First-principles data

* zinc-blende gallium phosphide [F4̄3m], S(P)-S(P) pair, charge +1, spin 1/2, about C2v symmetry, nucleus: P with 4 Ga at 2.35 to 2.39 Å, 2.39 Å from the atom with the most spin, mean of 2 alike: r2SCAN on HSE06 geometries (remark: this charge is never the stable one; the isotropic part lacks core polarization) isotropic component of the phosphorus-31 hyperfine tensor 123 MHz, axial hyperfine parameter b of phosphorus-31 (with A∥ = a + 2b) 17.0 MHz